Compound	Symmetry	System	Theory	Lowest Γ-point phonon frequency excluding acoustic modes (imaginary reported as negative) [cm⁻¹]
alpha-PbO2	Pbcn	+2% biaxial strain in the (100) plane	PBEsol	78.82
YNi2P2	I4/mmm	-	vdW-DF	121.7